DFT results

Ag6F12Rh (R-3)
functional: r2SCAN meta-GGA
mean on site force constant (Ag): 106 N/m
mean on site force constant (Rh): 647 N/m
mean on site force constant (F): 85 N/m

CaO6SrTi2 (Pmc21)
functional: r2SCAN meta-GGA
mean on site force constant (Sr): 128 N/m
mean on site force constant (Ca): 92 N/m
mean on site force constant (Ti): 337 N/m
mean on site force constant (O): 184 N/m